TlGa2AlAs4 [I-42m] | DFT (PBEsol) | bulk elastic modulus: 63 GPa
TaWPd6 [Cmmm] | PET-OMat-S (machine-learned potential) | bulk elastic modulus: 209 GPa
Ta3MnRh4 [I4/mmm] | DFT (PBEsol) | bulk elastic modulus: 240 GPa
CaAg3Ga [I4mm] | DFT (PBEsol) | bulk elastic modulus: 71 GPa